| crystal | space group | theory | remark | hole mass (harmonic mean over directions) [m_e] |
|---|---|---|---|---|
| Hf₂ZrNi₄Sb₄ | #121 | HSE | doubtful | 0.527 |